{"compound": "HgPdO2", "space_group": "Pmna", "method": "WC", "remark": "doubtful: it includes the strain energy of another functional's geometry", "heat of formation [eV/atom]": -0.38}